First-principles data

* Ti6NbAl5 (space group P2/m), at 8 GPa: LAK mean density of states in a window of roughly ±0.4 eV centred on EF 0.695 states/eV per atom
* Y5Ti3N8 (space group R-3m), -0.8% uniaxial strain along [1-100]: LDA mean density of states in a window of roughly ±0.4 eV centred on EF 0.276 states/eV per atom
* Mn2Pd4SiGe (space group Amm2), ferromagnetic (010) planes stacked antiferromagnetically: MS-B86bl mean density of states in a window of roughly ±0.4 eV centred on EF 0.355 states/eV per atom, largest local spin magnetic moment μ_spin 4.033 Bohr magnetons
* Ag2Sn3GeTe6 (space group C2/m): PBEsol mean density of states in a window of roughly ±0.4 eV centred on EF 0.336 states/eV per atom
* C4N5S3 (space group P-1), external pressure of 4 GPa: r²SCAN mean density of states in a window of roughly ±0.4 eV centred on EF 0.147 states/eV per atom
* Li3MgRe2Pd18 (space group I4mm): PBEsol mean density of states in a window of roughly ±0.4 eV centred on EF 0.942 states/eV per atom
* HfTaW6S12Se4 (space group Imm2): rVV10 mean density of states in a window of roughly ±0.4 eV centred on EF 0.203 states/eV per atom
* Mo2CoPtAl8 (space group R3), -1.5% biaxial strain parallel to (10-10): MVS mean density of states in a window of roughly ±0.4 eV centred on EF 0.345 states/eV per atom
* σ-Ta2Al, -0.5% uniaxial strain parallel to [100]: r²SCAN mean density of states in a window of roughly ±0.4 eV centred on EF 0.573 states/eV per atom, strain energy per atom 0.395 meV per atom, longitudinal stress in uniaxial tension (+) or compression (−) -1.467 GPa
* Cd6SSe3Te2 (space group P3m1): r²SCAN mean density of states in a window of roughly ±0.4 eV centred on EF 0.178 states/eV per atom
* Mn5Si3 (space group P63/mcm): revTPSS (remark: doubtful: the average over energy may be far from the value at the Fermi level itself, and can even change the other way) mean density of states in a window of roughly ±0.4 eV centred on EF 1.060 states/eV per atom
* La2NiSb (space group Pnma): PBEsol mean density of states in a window of roughly ±0.4 eV centred on EF 0.831 states/eV per atom, Hill shear modulus 27.28 GPa, E_VRH 71.19 GPa, Poisson's ratio νH in the Hill approximation 0.305, longitudinal wave speed cL in a polycrystal 3.681 km/s, polycrystalline transverse sound velocity 1.950 km/s